Computed values

| formula | symmetry | system | functional | remark | net spin within the atom's Voronoi cell [electrons] |
|---|---|---|---|---|---|
| diamond cubic Si | - | C_i–Zn_Si, charge -1, spin 1/2, about C2v symmetry, nucleus: Si with 1 C at 1.80 Å and 3 Si at 2.33 to 2.46 Å, 1.8 Å from the atom with the most spin, mean of 2 alike | PBEsol on HSE06 geometries | a lower, rearranged state exists | 0.017 |
| 4H-SiC | P63mc | Cl on C's site next to a vacancy of Si, 4H polytype, charge 0, spin 1/2, on the hexagonal site of C and the quasi-cubic site of Si, about C1 symmetry, nucleus: C with 4 Si at 1.88 to 1.90 Å, 2.91 Å from the atom with the most spin | r2SCAN on HSE06 geometries | - | 0.054 |
| monoclinic HfO2 | P21/c | B_Hf, charge +1, spin 1, about C1 symmetry, nucleus: Hf with 7 O at 2.03 to 2.25 Å, 6.3 Å from the atom with the most spin | DD-PBE0 on HSE06 geometries | a lower, rearranged state exists | 0.009 |